Computed values

An O atom (of a hydroxyl; neighbours Ga at 1.86 Å (which has 4 O), Ga at 1.96 Å (5 O); H at 0.982 Å; 0.98 Å from the defect) at interstitial H (charge +1; as a hydroxyl; nearest metals Ga at 2.3 Å, Ga at 2.4 Å, Ga at 2.5 Å, Ga at 2.8 Å and Ga at 3.4 Å) in indium gallium oxide (amorphous, 1 In per 5 Ga) (1 eV broadening, energy scale calibrated to ZnO's measured peak) was studied in r2SCAN with a full core hole (remark: such values missed their lab check; a learned potential made the glass; includes a lasting rearrangement of the glass), where its O K-edge absorption onset at a cross section of 0.25 Mb equals 534.17 eV, its center of mass of the O K-edge XAS spectrum between 528 and 548 eV equals 539.85 eV, its O K-edge XANES peak energy (peak 1 of 2) equals 535.5 eV and its absorption peak position E_peak at the O K edge (peak 2 of 2) equals 537.8 eV.
Within r2SCAN with half a core hole, an O atom (of a hydroxyl; neighbours Ga at 1.87 Å (which has 4 O), Ga at 1.88 Å (4 O); H at 1.014 Å; 1.01 Å from the defect) at interstitial H (charge +1; as a hydroxyl; nearest metals Ga at 2.3 Å, Ga at 2.4 Å, Ga at 2.7 Å, Ga at 2.8 Å and In at 2.9 Å) in indium gallium oxide (amorphous, 1 In per 1 Ga) (1 eV broadening, energy scale calibrated to ZnO's measured peak) (remark: such values missed their lab check; a learned potential made the glass) is found to have an O K-edge absorption onset at a cross section of 0.25 Mb of 534.60 eV, a center of mass of the O K-edge XAS spectrum between 528 and 548 eV of 540.73 eV, an O K-edge XANES peak energy (peak 1 of 2) of 539.3 eV and an absorption peak position E_peak at the O K edge (peak 2 of 2) of 541.7 eV.
Within LAK with a full core hole on r2SCAN geometries, an O atom (neighbours Zn at 1.93 Å (which has 5 O), Zn at 2.02 Å (4 O), Zn at 2.09 Å (5 O), In at 2.17 Å (6 O)) in non-crystalline In–Ga–Zn oxide with [In]:[Ga]:[Zn] = 2:1:3 (defect-free, quenched sample 4, 1 eV broadening, energy scale calibrated to ZnO's measured peak) (remark: such values missed their lab check; a learned potential made the glass) is found to have an O K-edge absorption onset at a cross section of 0.25 Mb of 532.12 eV, a center of mass of the O K-edge XAS spectrum between 528 and 548 eV of 538.22 eV, an O K-edge XANES peak energy (peak 1 of 3) of 535.8 eV, an absorption peak position E_peak at the O K edge (peak 2 of 3) of 537.7 eV and an O K-edge XAS peak energy E_peak (3rd of 3) of 543.4 eV.
Within r2SCAN with a full core hole, an O atom (neighbours Ga at 1.88 Å (which has 4 O), Zn at 1.98 Å (4 O), Zn at 2.15 Å (5 O), In at 2.23 Å (6 O)) in non-crystalline In–Ga–Zn oxide with [In]:[Ga]:[Zn] = 2:1:1 (defect-free, quenched sample 8, 1 eV broadening, energy scale calibrated to ZnO's measured peak) (remark: such values missed their lab check; a learned potential made the glass) is found to have an O K-edge absorption onset at a cross section of 0.25 Mb of 532.24 eV, a center of mass of the O K-edge XAS spectrum between 528 and 548 eV of 538.71 eV, an O K-edge XANES peak energy (peak 1 of 3) of 534.5 eV, an absorption peak position E_peak at the O K edge (peak 2 of 3) of 538.6 eV and an O K-edge XAS peak energy E_peak (3rd of 3) of 541.7 eV.
An O atom (neighbours Zn at 1.96 Å (which has 4 O), Zn at 1.97 Å (4 O), Zn at 1.99 Å (4 O), Zn at 2.04 Å (4 O)) in indium zinc oxide (amorphous, 1 In per 2 Zn) (defect-free, quenched sample 2, rearranged to a lower form, 1 eV broadening, energy scale calibrated to ZnO's measured peak) was studied in r2SCAN with half a core hole (remark: such values missed their lab check; a learned potential made the glass), where its O K-edge absorption onset at a cross section of 0.25 Mb equals 532.06 eV, its center of mass of the O K-edge XAS spectrum between 528 and 548 eV equals 538.87 eV, its O K-edge XANES peak energy (peak 1 of 2) equals 535.1 eV and its absorption peak position E_peak at the O K edge (peak 2 of 2) equals 539.7 eV.
Within r2SCAN with a full core hole, a hydroxyl's O at interstitial H (charge +1) in a-InGaZnO4 (cooling rate 3 K/ps) (remark: such values missed their lab check; a learned potential made the glass; some sites include a lasting rearrangement of the glass) is found to have a mean O K-edge absorption threshold energy over the 4 sites coordinated to 1 In and 1 Ga (defined at 0.25 Mb, 1 eV broadening, energy axis calibrated on the measured ZnO peak) of 533.42 eV, an onset energy E_onset of the O K absorption edge at 0.25 Mb (average of the 3 sites with a first coordination shell of 1 In, 1 Ga and 1 Zn, 1 eV broadening, calibrated against the measured ZnO peak) of 533.54 eV, a mean O K-edge absorption threshold energy over the 3 sites coordinated to 1 In and 1 Zn (defined at 0.25 Mb, 1 eV broadening, energy axis calibrated on the measured ZnO peak) of 533.21 eV, a mean O K-edge absorption threshold energy over the 4 sites coordinated to 1 In and 2 Zn (defined at 0.25 Mb, 1 eV broadening, energy axis calibrated on the measured ZnO peak) of 533.76 eV, a centre of gravity of the oxygen K-edge absorption spectrum over 528–548 eV, with 1 eV broadening and calibration to the measured peak of ZnO, averaged across 33 sites of 539.41 eV and a lowest O K-edge XAS centroid among 33 sites (528–548 eV window, 1 eV broadening, aligned to the experimental peak of ZnO) of 538.93 eV.
An O atom (neighbours Ga at 1.85 Å (which has 4 O), Zn at 1.93 Å (4 O), Zn at 2.09 Å (3 O), Zn at 2.13 Å (3 O); 3.22 Å from the defect) at an O vacancy (charge 0; the missing O was bonded to 1 Ga and 3 Zn; nearest metals Zn at 1.5 Å, Zn at 1.6 Å, Zn at 1.9 Å, Ga at 1.9 Å and Zn at 3.7 Å) in gallium zinc oxide (amorphous, 1 Ga per 1 Zn) (1 eV broadening, energy scale calibrated to ZnO's measured peak) was studied in LAK with a full core hole on r2SCAN geometries (remark: such values missed their lab check; a learned potential made the glass), where its O K-edge absorption onset at a cross section of 0.25 Mb equals 532.04 eV, its center of mass of the O K-edge XAS spectrum between 528 and 548 eV equals 538.84 eV, its O K-edge XANES peak energy (peak 1 of 3) equals 534.0 eV, its absorption peak position E_peak at the O K edge (peak 2 of 3) equals 538.1 eV and its O K-edge XAS peak energy E_peak (3rd of 3) equals 542.7 eV.
Within LAK with a full core hole on r2SCAN geometries, an O atom (neighbours In at 2.08 Å (which has 5 O), In at 2.22 Å (5 O), In at 2.25 Å (5 O), In at 2.36 Å (6 O)) in amorphous In-Ga-Zn oxide (In:Ga:Zn = 10:1:1) (defect-free, quenched sample 5, 1 eV broadening, energy scale calibrated to ZnO's measured peak) (remark: such values missed their lab check; a learned potential made the glass) is found to have an O K-edge absorption onset at a cross section of 0.25 Mb of 531.28 eV, a center of mass of the O K-edge XAS spectrum between 528 and 548 eV of 538.04 eV, an O K-edge XANES peak energy (peak 1 of 3) of 533.2 eV, an absorption peak position E_peak at the O K edge (peak 2 of 3) of 536.8 eV and an O K-edge XAS peak energy E_peak (3rd of 3) of 540.2 eV.
An O atom (neighbours Ga at 1.96 Å (which has 4 O), Ga at 1.97 Å (4 O), In at 2.17 Å (4 O); 2.24 Å from the defect) at an O vacancy (charge +2; the missing O was bonded to 3 In and 1 Ga; nearest metals Ga at 2.0 Å, In at 2.3 Å, In at 2.7 Å, In at 2.8 Å and In at 3.1 Å) in amorphous In-Ga oxide (In:Ga = 3:1) (1 eV broadening, energy scale calibrated to ZnO's measured peak) was studied in LAK with a full core hole on r2SCAN geometries (remark: such values missed their lab check; a learned potential made the glass), where its O K-edge absorption onset at a cross section of 0.25 Mb equals 531.87 eV, its center of mass of the O K-edge XAS spectrum between 528 and 548 eV equals 538.12 eV, its O K-edge XANES peak energy (peak 1 of 3) equals 533.2 eV, its absorption peak position E_peak at the O K edge (peak 2 of 3) equals 536.1 eV and its O K-edge XAS peak energy E_peak (3rd of 3) equals 541.3 eV.
Within LAK with a full core hole on r2SCAN geometries, an O atom (of a hydroxyl; neighbours In at 2.25 Å (which has 5 O), In at 2.27 Å (5 O), In at 2.51 Å (7 O); H at 0.979 Å; 0.98 Å from the defect) at interstitial H (charge +1; as a hydroxyl; nearest metals Zn at 2.5 Å, In at 2.5 Å, In at 2.8 Å, In at 2.9 Å and Ga at 2.9 Å) in non-crystalline In–Ga–Zn oxide with [In]:[Ga]:[Zn] = 3:1:2 (1 eV broadening, energy scale calibrated to ZnO's measured peak) (remark: such values missed their lab check; a learned potential made the glass) is found to have an O K-edge absorption onset at a cross section of 0.25 Mb of 532.79 eV, a center of mass of the O K-edge XAS spectrum between 528 and 548 eV of 538.95 eV, an O K-edge XANES peak energy (peak 1 of 2) of 535.3 eV and an absorption peak position E_peak at the O K edge (peak 2 of 2) of 538.9 eV.
An O atom (of a hydroxyl; neighbours Ga at 1.91 Å (which has 5 O), In at 2.16 Å (6 O); H at 0.979 Å; 0.98 Å from the defect) at interstitial H (charge +1; as a hydroxyl; nearest metals Ga at 2.4 Å, Ga at 2.7 Å, In at 2.7 Å, Zn at 2.8 Å and Ga at 2.9 Å) in non-crystalline In–Ga–Zn oxide with [In]:[Ga]:[Zn] = 2:3:1 (1 eV broadening, energy scale calibrated to ZnO's measured peak) was studied in r2SCAN with half a core hole (remark: such values missed their lab check; a learned potential made the glass), where its O K-edge absorption onset at a cross section of 0.25 Mb equals 533.86 eV, its center of mass of the O K-edge XAS spectrum between 528 and 548 eV equals 540.29 eV, its O K-edge XANES peak energy (peak 1 of 3) equals 535.4 eV, its absorption peak position E_peak at the O K edge (peak 2 of 3) equals 539.3 eV and its O K-edge XAS peak energy E_peak (3rd of 3) equals 544.5 eV.
An O atom (neighbours Ga at 1.94 Å (which has 5 O), Zn at 2.04 Å (4 O), Zn at 2.19 Å (4 O), Zn at 2.22 Å (5 O)) in non-crystalline In–Ga–Zn oxide with [In]:[Ga]:[Zn] = 1:3:6 (defect-free, quenched sample 5, 1 eV broadening, energy scale calibrated to ZnO's measured peak) was studied in r2SCAN with half a core hole (remark: such values missed their lab check; a learned potential made the glass), where its O K-edge absorption onset at a cross section of 0.25 Mb equals 531.44 eV, its center of mass of the O K-edge XAS spectrum between 528 and 548 eV equals 538.56 eV, its O K-edge XANES peak energy (peak 1 of 3) equals 534.0 eV, its absorption peak position E_peak at the O K edge (peak 2 of 3) equals 537.6 eV and its O K-edge XAS peak energy E_peak (3rd of 3) equals 545.5 eV.
An O atom (neighbours Ga at 1.85 Å (which has 5 O), Ga at 1.87 Å (5 O), Ga at 1.99 Å (5 O)) in amorphous In-Ga-Zn oxide (In:Ga:Zn = 1:4:1) (defect-free, quenched sample 5, 1 eV broadening, energy scale calibrated to ZnO's measured peak) was studied in LAK with a full core hole on r2SCAN geometries (remark: such values missed their lab check; a learned potential made the glass), where its O K-edge absorption onset at a cross section of 0.25 Mb equals 532.72 eV, its center of mass of the O K-edge XAS spectrum between 528 and 548 eV equals 538.82 eV, its O K-edge XANES peak energy (peak 1 of 3) equals 534.9 eV, its absorption peak position E_peak at the O K edge (peak 2 of 3) equals 538.1 eV and its O K-edge XAS peak energy E_peak (3rd of 3) equals 540.3 eV.
Within LAK with a full core hole on r2SCAN geometries, the mean spectrum of 8 random O atoms in indium gallium oxide (amorphous, 2 In per 1 Ga) (defect-free, quenched sample 8, 1 eV broadening, energy scale calibrated to ZnO's measured peak) (remark: such values missed their lab check; a learned potential made the glass) is found to have an O K-edge absorption onset at a cross section of 0.25 Mb of 532.06 eV, a center of mass of the O K-edge XAS spectrum between 528 and 548 eV of 538.40 eV and a position of the only O K-edge absorption peak of 534.2 eV.
Within r2SCAN with half a core hole, an O atom (neighbours Ga at 1.85 Å (which has 4 O), Ga at 1.88 Å (4 O), Zn at 1.97 Å (4 O)) in gallium zinc oxide (amorphous, 2 Ga per 1 Zn) (defect-free, quenched sample 8, rearranged to a lower form, 1 eV broadening, energy scale calibrated to ZnO's measured peak) (remark: such values missed their lab check; a learned potential made the glass) is found to have an O K-edge absorption onset at a cross section of 0.25 Mb of 532.89 eV, a center of mass of the O K-edge XAS spectrum between 528 and 548 eV of 539.02 eV, an O K-edge XANES peak energy (peak 1 of 2) of 534.9 eV and an absorption peak position E_peak at the O K edge (peak 2 of 2) of 544.7 eV.
An O atom (neighbours Zn at 1.98 Å (which has 5 O), In at 2.06 Å (5 O), In at 2.11 Å (5 O)) in non-crystalline In–Ga–Zn oxide with [In]:[Ga]:[Zn] = 4:1:1 (defect-free, quenched sample 7, rearranged to a lower form, 1 eV broadening, energy scale calibrated to ZnO's measured peak) was studied in LAK with a full core hole on r2SCAN geometries (remark: such values missed their lab check; a learned potential made the glass), where its O K-edge absorption onset at a cross section of 0.25 Mb equals 531.20 eV, its center of mass of the O K-edge XAS spectrum between 528 and 548 eV equals 538.32 eV, its O K-edge XANES peak energy (peak 1 of 3) equals 533.8 eV, its absorption peak position E_peak at the O K edge (peak 2 of 3) equals 537.8 eV and its O K-edge XAS peak energy E_peak (3rd of 3) equals 541.0 eV.
An O atom (of a hydroxyl; neighbours Zn at 2.04 Å (which has 4 O), Zn at 2.22 Å (5 O), In at 2.52 Å (6 O); H at 0.970 Å; 0.97 Å from the defect) at interstitial H (charge +1; as a hydroxyl; nearest metals Zn at 2.4 Å, Ga at 2.6 Å, Zn at 2.6 Å, Zn at 2.7 Å and In at 2.8 Å) in non-crystalline In–Ga–Zn oxide with [In]:[Ga]:[Zn] = 5:1:6 (1 eV broadening, energy scale calibrated to ZnO's measured peak) was studied in r2SCAN with half a core hole (remark: such values missed their lab check; a learned potential made the glass), where its O K-edge absorption onset at a cross section of 0.25 Mb equals 533.50 eV, its center of mass of the O K-edge XAS spectrum between 528 and 548 eV equals 539.33 eV and its position of the only O K-edge absorption peak equals 537.5 eV.
Within r2SCAN with a full core hole, an O atom (neighbours Zn at 1.95 Å (which has 4 O), In at 2.12 Å (4 O), In at 2.15 Å (4 O), Zn at 2.26 Å (4 O); 2.56 Å from the defect) at an O vacancy (charge 0; the missing O was bonded to 1 In, 1 Ga and 2 Zn; nearest metals Ga at 1.6 Å, Zn at 1.7 Å, In at 2.1 Å, Zn at 2.6 Å and Ga at 3.3 Å) in amorphous In-Ga-Zn oxide (In:Ga:Zn = 1:1:4) (1 eV broadening, energy scale calibrated to ZnO's measured peak) (remark: such values missed their lab check; a learned potential made the glass) is found to have an O K-edge absorption onset at a cross section of 0.25 Mb of 531.43 eV, a center of mass of the O K-edge XAS spectrum between 528 and 548 eV of 538.27 eV, an O K-edge XANES peak energy (peak 1 of 3) of 533.0 eV, an absorption peak position E_peak at the O K edge (peak 2 of 3) of 535.7 eV and an O K-edge XAS peak energy E_peak (3rd of 3) of 545.9 eV.
Within r2SCAN with a full core hole, an O atom (neighbours Zn at 2.01 Å (which has 4 O), In at 2.03 Å (4 O), In at 2.10 Å (5 O)) in non-crystalline In–Ga–Zn oxide with [In]:[Ga]:[Zn] = 2:1:2 (defect-free, quenched sample 6, 1 eV broadening, energy scale calibrated to ZnO's measured peak) (remark: such values missed their lab check; a learned potential made the glass) is found to have an O K-edge absorption onset at a cross section of 0.25 Mb of 530.98 eV, a center of mass of the O K-edge XAS spectrum between 528 and 548 eV of 538.44 eV, an O K-edge XANES peak energy (peak 1 of 4) of 532.2 eV, an absorption peak position E_peak at the O K edge (peak 2 of 4) of 538.2 eV, an O K-edge XAS peak energy E_peak (3rd of 4) of 543.6 eV and an O K-edge NEXAFS peak position (4th of 4) of 546.6 eV.
Within LAK with a full core hole on r2SCAN geometries, a random O atom in indium zinc oxide (amorphous, 5 In per 1 Zn) (defect-free) (remark: such values missed their lab check; a learned potential made the glass) is found to have an O K-edge XAS onset energy averaged over 56 sites (at a cross section of 0.25 Mb, broadened by 1 eV, aligned to the experimental ZnO peak) of 531.43 eV, a photon energy at which the O K-edge absorption cross-section rises to 0.25 Mb (lowest of 56 sites, 1 eV broadening, calibrated on the experimental ZnO peak) of 530.73 eV, an upper end of the range of oxygen K-edge onsets across 56 sites (defined at 0.25 Mb, 1 eV spectral broadening, energy axis calibrated with the measured ZnO peak) of 532.03 eV, a site-to-site variation in the oxygen K-edge onset (1σ, 56 sites) of 0.30 eV, a mean O K-edge absorption threshold energy over the 3 sites coordinated to 2 In and 2 Zn (defined at 0.25 Mb, 1 eV broadening, energy axis calibrated on the measured ZnO peak) of 531.57 eV and a ⟨E_onset⟩ of the O K edge (mean of 17 sites coordinated to 3 In, σ_abs = 0.25 Mb, broadening 1 eV, aligned to exp. ZnO peak) of 531.17 eV.
Within LAK with a full core hole on r2SCAN geometries, an O atom (neighbours Ga at 1.84 Å (which has 3 O), Zn at 1.98 Å (4 O), Zn at 2.01 Å (4 O), Zn at 2.26 Å (5 O); 2.86 Å from the defect) at an O vacancy (charge 0; the missing O was bonded to 2 Ga and 1 Zn; nearest metals Ga at 1.4 Å, Ga at 1.6 Å, Zn at 1.7 Å, Zn at 3.3 Å and Zn at 3.4 Å) in gallium zinc oxide (amorphous, 1 Ga per 5 Zn) (1 eV broadening, energy scale calibrated to ZnO's measured peak) (remark: such values missed their lab check; a learned potential made the glass) is found to have an O K-edge absorption onset at a cross section of 0.25 Mb of 531.86 eV, a center of mass of the O K-edge XAS spectrum between 528 and 548 eV of 538.54 eV, an O K-edge XANES peak energy (peak 1 of 2) of 534.6 eV and an absorption peak position E_peak at the O K edge (peak 2 of 2) of 538.5 eV.
Within LAK with a full core hole on r2SCAN geometries, an O atom (neighbours Ga at 1.85 Å (which has 4 O), Zn at 2.07 Å (5 O), Zn at 2.09 Å (4 O), Zn at 2.31 Å (5 O)) in amorphous Ga-Zn oxide (Ga:Zn = 1:2) (defect-free, quenched sample 3, 1 eV broadening, energy scale calibrated to ZnO's measured peak) (remark: such values missed their lab check; a learned potential made the glass) is found to have an O K-edge absorption onset at a cross section of 0.25 Mb of 531.80 eV, a center of mass of the O K-edge XAS spectrum between 528 and 548 eV of 538.15 eV, an O K-edge XANES peak energy (peak 1 of 3) of 533.4 eV, an absorption peak position E_peak at the O K edge (peak 2 of 3) of 535.6 eV and an O K-edge XAS peak energy E_peak (3rd of 3) of 541.4 eV.
An O atom (of a hydroxyl; neighbours Ga at 1.90 Å (which has 4 O), Ga at 1.95 Å (5 O); H at 0.967 Å; 0.97 Å from the defect) at interstitial H (charge +1; as a hydroxyl; nearest metals Ga at 2.4 Å, Ga at 2.5 Å, Zn at 2.9 Å, In at 3.1 Å and Ga at 3.2 Å) in non-crystalline In–Ga–Zn oxide with [In]:[Ga]:[Zn] = 1:2:1 (1 eV broadening, energy scale calibrated to ZnO's measured peak) was studied in r2SCAN with half a core hole (remark: such values missed their lab check; a learned potential made the glass), where its O K-edge absorption onset at a cross section of 0.25 Mb equals 534.84 eV, its center of mass of the O K-edge XAS spectrum between 528 and 548 eV equals 540.44 eV, its O K-edge XANES peak energy (peak 1 of 2) equals 538.4 eV and its absorption peak position E_peak at the O K edge (peak 2 of 2) equals 547.2 eV.
Within LAK with a full core hole on r2SCAN geometries, an O atom (neighbours Ga at 1.86 Å (which has 4 O), Ga at 1.89 Å (4 O), Ga at 1.98 Å (4 O); 1.81 Å from the defect) at an O vacancy (charge +2; the missing O was bonded to 3 Ga; nearest metals Ga at 1.8 Å, Ga at 2.4 Å, Ga at 2.6 Å, Ga at 2.9 Å and Ga at 3.3 Å) in gallium zinc oxide (amorphous, 5 Ga per 1 Zn) (1 eV broadening, energy scale calibrated to ZnO's measured peak) (remark: such values missed their lab check; a learned potential made the glass; includes a lasting rearrangement of the glass) is found to have an O K-edge absorption onset at a cross section of 0.25 Mb of 532.73 eV, a center of mass of the O K-edge XAS spectrum between 528 and 548 eV of 538.64 eV, an O K-edge XANES peak energy (peak 1 of 2) of 533.9 eV and an absorption peak position E_peak at the O K edge (peak 2 of 2) of 544.6 eV.
Within r2SCAN with half a core hole, an O atom (of a hydroxyl; neighbours Zn at 1.99 Å (which has 4 O), Zn at 2.04 Å (4 O), Zn at 2.16 Å (5 O); H at 1.024 Å; 1.02 Å from the defect) at interstitial H (charge +1; as a hydroxyl; nearest metals Zn at 2.2 Å, Zn at 2.4 Å, Zn at 2.5 Å, Zn at 2.6 Å and Zn at 3.0 Å) in amorphous In-Zn oxide (In:Zn = 1:5) (1 eV broadening, energy scale calibrated to ZnO's measured peak) (remark: such values missed their lab check; a learned potential made the glass; includes a lasting rearrangement of the glass) is found to have an O K-edge absorption onset at a cross section of 0.25 Mb of 533.18 eV, a center of mass of the O K-edge XAS spectrum between 528 and 548 eV of 540.11 eV, an O K-edge XANES peak energy (peak 1 of 2) of 535.4 eV and an absorption peak position E_peak at the O K edge (peak 2 of 2) of 542.1 eV.
Within LAK with a full core hole on r2SCAN geometries, an O atom (neighbours In at 2.00 Å (which has 4 O), In at 2.13 Å (6 O), In at 2.14 Å (6 O); 2.74 Å from the defect) at an O vacancy (charge +2; the missing O was bonded to 4 In; nearest metals In at 2.3 Å, In at 2.5 Å, In at 2.5 Å, In at 2.7 Å and In at 3.7 Å) in In2O3 (amorphous) (1 eV broadening, energy scale calibrated to ZnO's measured peak) (remark: such values missed their lab check; a learned potential made the glass) is found to have an O K-edge absorption onset at a cross section of 0.25 Mb of 530.68 eV, a center of mass of the O K-edge XAS spectrum between 528 and 548 eV of 538.41 eV, an O K-edge XANES peak energy (peak 1 of 5) of 532.3 eV, an absorption peak position E_peak at the O K edge (peak 2 of 5) of 537.2 eV, an O K-edge XAS peak energy E_peak (3rd of 5) of 539.4 eV and an O K-edge NEXAFS peak position (4th of 5) of 544.2 eV.
Within LAK with a full core hole on r2SCAN geometries, an O atom (neighbours Zn at 2.05 Å (which has 4 O), In at 2.14 Å (5 O), In at 2.23 Å (6 O), In at 2.25 Å (5 O)) in indium zinc oxide (amorphous, 2 In per 1 Zn) (defect-free, quenched sample 2, 1 eV broadening, energy scale calibrated to ZnO's measured peak) (remark: such values missed their lab check; a learned potential made the glass) is found to have an O K-edge absorption onset at a cross section of 0.25 Mb of 531.71 eV, a center of mass of the O K-edge XAS spectrum between 528 and 548 eV of 537.89 eV and a position of the only O K-edge absorption peak of 533.9 eV.
An O atom (neighbours Zn at 1.92 Å (which has 4 O), Zn at 1.97 Å (4 O), Zn at 2.00 Å (4 O), In at 2.32 Å (6 O)) in non-crystalline In–Ga–Zn oxide with [In]:[Ga]:[Zn] = 5:1:3 (defect-free, quenched sample 5, 1 eV broadening, energy scale calibrated to ZnO's measured peak) was studied in LAK with a full core hole on r2SCAN geometries (remark: such values missed their lab check; a learned potential made the glass), where its O K-edge absorption onset at a cross section of 0.25 Mb equals 531.79 eV, its center of mass of the O K-edge XAS spectrum between 528 and 548 eV equals 538.52 eV, its O K-edge XANES peak energy (peak 1 of 3) equals 534.6 eV, its absorption peak position E_peak at the O K edge (peak 2 of 3) equals 540.4 eV and its O K-edge XAS peak energy E_peak (3rd of 3) equals 544.9 eV.
Within r2SCAN with half a core hole, an O atom (neighbours Zn at 2.00 Å (which has 4 O), Zn at 2.06 Å (4 O), In at 2.24 Å (6 O), In at 2.29 Å (6 O)) in indium zinc oxide (amorphous, 1 In per 1 Zn) (defect-free, quenched sample 6, 1 eV broadening, energy scale calibrated to ZnO's measured peak) (remark: such values missed their lab check; a learned potential made the glass) is found to have an O K-edge absorption onset at a cross section of 0.25 Mb of 531.57 eV, a center of mass of the O K-edge XAS spectrum between 528 and 548 eV of 538.26 eV, an O K-edge XANES peak energy (peak 1 of 3) of 533.9 eV, an absorption peak position E_peak at the O K edge (peak 2 of 3) of 538.5 eV and an O K-edge XAS peak energy E_peak (3rd of 3) of 542.3 eV.
Within r2SCAN with a full core hole, an O atom (neighbours Zn at 1.83 Å (which has 4 O), Zn at 1.90 Å (4 O), In at 2.04 Å (5 O)) in non-crystalline In–Ga–Zn oxide with [In]:[Ga]:[Zn] = 1:1:2 (defect-free, quenched sample 6, 1 eV broadening, energy scale calibrated to ZnO's measured peak) (remark: such values missed their lab check; a learned potential made the glass) is found to have an O K-edge absorption onset at a cross section of 0.25 Mb of 532.06 eV, a center of mass of the O K-edge XAS spectrum between 528 and 548 eV of 538.25 eV, an O K-edge XANES peak energy (peak 1 of 2) of 536.0 eV and an absorption peak position E_peak at the O K edge (peak 2 of 2) of 542.1 eV.
An O atom (of a hydroxyl; neighbours Ga at 1.87 Å (which has 5 O), In at 2.18 Å (6 O); H at 0.984 Å; 0.98 Å from the defect) at interstitial H (charge +1; as a hydroxyl; nearest metals Ga at 2.5 Å, Ga at 2.6 Å, In at 2.7 Å, Ga at 2.7 Å and In at 2.9 Å) in amorphous In-Ga oxide (In:Ga = 1:2) (1 eV broadening, energy scale calibrated to ZnO's measured peak) was studied in r2SCAN with half a core hole (remark: such values missed their lab check; a learned potential made the glass; includes a lasting rearrangement of the glass), where its O K-edge absorption onset at a cross section of 0.25 Mb equals 533.70 eV, its center of mass of the O K-edge XAS spectrum between 528 and 548 eV equals 540.75 eV, its O K-edge XANES peak energy (peak 1 of 3) equals 536.9 eV, its absorption peak position E_peak at the O K edge (peak 2 of 3) equals 541.7 eV and its O K-edge XAS peak energy E_peak (3rd of 3) equals 543.5 eV.
An O atom (of a hydroxyl; neighbours Zn at 2.04 Å (which has 5 O), In at 2.23 Å (6 O), In at 2.38 Å (7 O); H at 0.970 Å; 0.97 Å from the defect) at interstitial H (charge +1; as a hydroxyl; nearest metals In at 2.5 Å, In at 2.7 Å, In at 2.7 Å, In at 2.7 Å and Zn at 2.7 Å) in non-crystalline In–Ga–Zn oxide with [In]:[Ga]:[Zn] = 2:2:1 (1 eV broadening, energy scale calibrated to ZnO's measured peak) was studied in LAK with a full core hole on r2SCAN geometries (remark: such values missed their lab check; a learned potential made the glass; includes a lasting rearrangement of the glass), where its O K-edge absorption onset at a cross section of 0.25 Mb equals 533.54 eV, its center of mass of the O K-edge XAS spectrum between 528 and 548 eV equals 539.49 eV, its O K-edge XANES peak energy (peak 1 of 2) equals 536.7 eV and its absorption peak position E_peak at the O K edge (peak 2 of 2) equals 541.5 eV.